{"compound": "pristine CoSi2(111) terminated by a complete Si–Co–Si triple layer", "system": "surface Co atom (bonded to 7 Si, and to Mo of the adsorbate; 0.7 Å below the adsorbate-free surface's top heavy atom) beside intact adsorbed MoCl5, θ = 0.91 nm⁻²", "method": "r2SCAN+rVV10", "remark": "at best metastable, as a reacted form is lower", "shortest Co–Si bond length [Å]": 2.16, "maximum Co–Si bond length [Å]": 2.33, "cobalt–molybdenum bond distance to the adsorbate [Å]": 2.83}